Computed values

Formula	Space group	Functional	Result
CaGeP	P4/nmm	r²SCAN	Ca 3d partial density of states at the Fermi level per eV per Ca atom 0.10; Ge 4s partial density of states at the Fermi level per eV per Ge atom 0.042; Ge 4p partial density of states at the Fermi level per eV per Ge atom 0.32; P 3p partial density of states at the Fermi level per eV per P atom 0.26
tetragonal La2MgAu4Sn3	#115	r²SCAN	La 5d partial density of states at the Fermi level per eV per La atom 0.66; La 4f partial density of states at the Fermi level per eV per La atom 0.099; Au 5d partial density of states at the Fermi level per eV per Au atom 0.068; Sn 5s partial density of states at the Fermi level per eV per Sn atom 0.022; Sn 5p partial density of states at the Fermi level per eV per Sn atom 0.28
Y8GaAs3Se4	R-3m	r²SCAN	Y 4d partial density of states at the Fermi level per eV per Y atom 0.39; Ga 4s partial density of states at the Fermi level per eV per Ga atom 0.002; Ga 4p partial density of states at the Fermi level per eV per Ga atom 0.27; As 4s partial density of states at the Fermi level per eV per As atom 0.002; As 4p partial density of states at the Fermi level per eV per As atom 0.060; Se 4p partial density of states at the Fermi level per eV per Se atom 0.058
Ba2PtSn2	C2/m	r²SCAN	Ba 5d partial density of states at the Fermi level per eV per Ba atom 0.47; Pt 5d partial density of states at the Fermi level per eV per Pt atom 0.28; Sn 5s partial density of states at the Fermi level per eV per Sn atom 0.022; Sn 5p partial density of states at the Fermi level per eV per Sn atom 0.53
trigonal BiGaSbO6	#163	r²SCAN	O 2p partial density of states at the Fermi level per eV per O atom 0.24
monoclinic Ca2RhN2	#12	r²SCAN	Ca 3d partial density of states at the Fermi level per eV per Ca atom 0.071; Rh 4d partial density of states at the Fermi level per eV per Rh atom 0.38; N 2p partial density of states at the Fermi level per eV per N atom 0.15
orthorhombic TiMo3B4	#38	r²SCAN	Ti 3d partial density of states at the Fermi level per eV per Ti atom 0.63; Mo 4d partial density of states at the Fermi level per eV per Mo atom 0.83; B 2p partial density of states at the Fermi level per eV per B atom 0.10
orthorhombic PtAgAu14	#38	r²SCAN	Pt 5d partial density of states at the Fermi level per eV per Pt atom 0.47; Ag 4d partial density of states at the Fermi level per eV per Ag atom 0.063; Au 5d partial density of states at the Fermi level per eV per Au atom 0.11
monoclinic Zr2TiNi3PdAs4	#6	r²SCAN	Zr 4d partial density of states at the Fermi level per eV per Zr atom 0.22; Ti 3d partial density of states at the Fermi level per eV per Ti atom 0.42; Ni 3d partial density of states at the Fermi level per eV per Ni atom 0.17; Pd 4d partial density of states at the Fermi level per eV per Pd atom 0.067; As 4s partial density of states at the Fermi level per eV per As atom 0.005; As 4p partial density of states at the Fermi level per eV per As atom 0.068
monoclinic Ba5Bi5Sb2	#12	r2SCAN+rVV10	Ba 5d partial density of states at the Fermi level per eV per Ba atom 0.17; Bi 6s partial density of states at the Fermi level per eV per Bi atom 0.017; Bi 6p partial density of states at the Fermi level per eV per Bi atom 0.30; Sb 5s partial density of states at the Fermi level per eV per Sb atom 0.041; Sb 5p partial density of states at the Fermi level per eV per Sb atom 0.33
monoclinic NiGeTe	#14	r²SCAN	Ni 3d partial density of states at the Fermi level per eV per Ni atom 0.26; Ge 4s partial density of states at the Fermi level per eV per Ge atom 0.056; Ge 4p partial density of states at the Fermi level per eV per Ge atom 0.12; Te 5s partial density of states at the Fermi level per eV per Te atom 0.021; Te 5p partial density of states at the Fermi level per eV per Te atom 0.21
Sc4Rh5Cu	P4/mmm	r²SCAN	Sc 3d partial density of states at the Fermi level per eV per Sc atom 0.25; Rh 4d partial density of states at the Fermi level per eV per Rh atom 0.34; Cu 3d partial density of states at the Fermi level per eV per Cu atom 0.27
tetragonal Rh4Pt4In	#139	r²SCAN	Rh 4d partial density of states at the Fermi level per eV per Rh atom 1.91; Pt 5d partial density of states at the Fermi level per eV per Pt atom 0.84; In 5s partial density of states at the Fermi level per eV per In atom 0.033; In 5p partial density of states at the Fermi level per eV per In atom 0.10
TaMnNi	Imma	r²SCAN	Ta 5d partial density of states at the Fermi level per eV per Ta atom 1.29; Mn 3d partial density of states at the Fermi level per eV per Mn atom 0.67; Ni 3d partial density of states at the Fermi level per eV per Ni atom 0.84
orthorhombic Cu2HfSi	#63	r²SCAN	Cu 3d partial density of states at the Fermi level per eV per Cu atom 0.081; Hf 5d partial density of states at the Fermi level per eV per Hf atom 0.72; Si 3p partial density of states at the Fermi level per eV per Si atom 0.11
tetragonal YZr2Ti2	#127	r²SCAN	Y 4d partial density of states at the Fermi level per eV per Y atom 0.56; Zr 4d partial density of states at the Fermi level per eV per Zr atom 1.00; Ti 3d partial density of states at the Fermi level per eV per Ti atom 0.93